Computed values

Q: What does hybrid DFT (HSE06) give for CaZn₂N₂ (No. 164)?
A: The heat of formation is -0.40 eV per atom.

Q: What does DFT (PBE) give for MnZn2As2 (P-3m1)?
A: The heat of formation is -0.03 eV per atom.